Calculated properties

Task: estimate the HSE06 hybrid DFT result for substitutional calcium on the aluminum site next to substitutional silicon on the aluminum site in AlN (charge +1, spin 1/2, about C1 symmetry, nucleus: N with 3 Al at 1.90 to 1.94 Å and 1 Ca at 2.22 Å, with the most spin).
Answer: ¹⁴N A-tensor eigenvalue of smallest magnitude -12.0 MHz, ¹⁴N A-tensor eigenvalue of intermediate magnitude -12.1 MHz, A(¹⁴N) principal value (largest in magnitude) 95.3 MHz and part of the ¹⁴N hyperfine constant a$_{iso}$ due to core-electron spin polarization -35.6 MHz